First-principles data

- NaZn₄N₃ (R3̄m): r²SCAN magnetic moment 0.0 μB/atom
- Zr₃TcH₈ (Pm3̄m): r²SCAN magnetic moment 0.0 μB/atom
- Ca₄NCl₅ (C2/m): r²SCAN magnetic moment 0.0 μB/atom
- LaCuSiH (P3m1): r²SCAN+rVV10 magnetic moment 0.0 μB/atom
- YBe2Ge2 (I4/mmm): r²SCAN magnetic moment 0.0 μB/atom
- TiNbB₂Cl₂ (P3m1): GGA-PBEsol magnetic moment 0.0 μB/atom
- TbHgPb (P6̄2m): r²SCAN (remark: 4f moments left out) magnetic moment 0.0 μB/atom
- BiB₂O₄F (P3₂): HSE magnetic moment 0.0 μB/atom
- LiIrAuIn₄ (P4/mmm): GGA-PBE magnetic moment 0.0 μB/atom
- Cd₂TeI₂ (I4̄m2): r²SCAN+rVV10 magnetic moment 0.0 μB/atom
- Li₄Ti₁₁B₆O₁₂ (P2₁/m): r²SCAN magnetic moment 0.0 μB/atom
- Ta(TeO3)2Cl (R-3m): r²SCAN+rVV10 magnetic moment 0.0 μB/atom
- Ba₂PtIrN₂ (P4₂/mmc): r²SCAN magnetic moment 0.0 μB/atom
- M'-fergusonite HoTaO₄: r²SCAN (remark: 4f moments left out) magnetic moment 0.0 μB/atom
- RuBi₄I₂ (I4/m): r²SCAN+rVV10 magnetic moment 0.0 μB/atom
- Ag₂InTaTe₄ (I4̄2m): r²SCAN+rVV10 magnetic moment 0.0 μB/atom
- Hg₃SbS₄Cl (R3m): r²SCAN+rVV10 magnetic moment 0.0 μB/atom
- Cs₃VSe₄ (Pnma): r²SCAN+rVV10 magnetic moment 0.0 μB/atom
- RbCrCl₃ (C2/m): r²SCAN+rVV10 magnetic moment 0.0 μB/atom
- Sb2O3 (Cmc21): r²SCAN+rVV10 magnetic moment 0.0 μB/atom
- SrGaH₅ (R32): r²SCAN magnetic moment 0.0 μB/atom
- NbMoB₄ (P6/mmm): r²SCAN magnetic moment 0.0 μB/atom
- Cs₂SF₆ (R3m): r²SCAN+rVV10 magnetic moment 0.0 μB/atom
- Sn2PS (P4/mmm): r²SCAN magnetic moment 0.0 μB/atom